Computed values

## MgCu4Sn-type YMgNi4
r²SCAN results
crystallographic density Dx: 6.90 g/cc
decomposition energy ΔEd (compound minus competing phases): -41 meV atom⁻¹
cohesive energy per atom: 4.41 eV per atom
total DOS at the Fermi energy: 0.60 per eV per atom

## Mn6Fe7 [I4/mmm]
r²SCAN results
shear modulus: 58 GPa
Young's modulus E: 149 GPa

## Mg2Ni2H5 [P4/mmm, No. 123]
r²SCAN results
remark: the crystal is unstable
energy cost of H2 loss: -2.04 eV per molecule

## dialuminum tritelluride [Cc, No. 9]
G0W0@r2SCAN (with r2SCAN's spin-orbit coupling added) results
calculated direct bandgap Eg,dir (G0W0 with SOC): 2.65 eV
calculated minimum direct gap minus fundamental gap from G0W0 with spin-orbit coupling: 0.13 eV

## LiBH3 [C2/m, No. 12]
the RPA on a reaction (on r2SCAN's orbitals, with some energies from r2SCAN) results
remark: from its rivals
average E_des for full H2 desorption at the RPA level: 0.93 eV per molecule

## Ag2F3 [R-3c, No. 167]
r²SCAN results
maximum local magnetic moment: 0.32 μB
saturation magnetisation μ_0M_s: 0.15 T
modulus of the electron spin polarization P(EF): 100 %
energy of the lowest non-ferromagnetic order relative to the ferromagnetic state: 19 meV per magnetic atom

## CrRh6Zn5 [Cmmm]
r²SCAN results
shear modulus: 84 GPa
Young's modulus E: 220 GPa

## (0 1 0) Fe8Co2Cu surface [C2/m, No. 12]
r²SCAN results
specific surface energy: 2.50 J m-2

## SrPd2In [P63/mmc], (10-12) surface
r²SCAN results
specific surface energy: 0.90 J m-2

## (3 0 1) Nb5Cu4Si4 surface [I4/m, No. 87]
r²SCAN results
specific surface energy: 2.28 J m-2

## Fe3Co4Al [P4/mmm]
r2SCAN+DMFT at 600 K with a fixed double counting, paramagnetic results
Eg (DMFT, paramagnetic): 0.0 eV
instantaneous local moment (DFT+DMFT): 2.726 μB
local magnetic moment at long times in dynamical mean-field theory: 2.48 μB

## Ba2LaFe3O9 [P4/mmm, No. 123]
r²SCAN results
V/N: 12.2 Å^3/atom